Computed values

At the LAK on r2SCAN geometries level, an O atom (bonded to 2 In, 1 Ga and 1 Zn at 1.84 to 2.42 Å) in a-InGaZnO₄ obtained at a quenching rate of 270 K ps⁻¹ (undefected host, quenched structure no. 3) (remark: such values missed their lab check; a learned potential made the glass) shows a ¹⁷O NMR quadrupolar coupling parameter C_Q of 4.82 MHz.